Calculated properties

Task: estimate the r2SCAN result for an In dopant on a Sb site (In_Sb) in ordered HfSb0.25As0.5P0.25 (#187) (1 in 4).
Answer: lattice constant a 3.799 Å, lattice constant c 12.99 Å, mean distance from the doped site to its 6 nearest neighbours 2.926 Å and change in volume per atom 0.125 %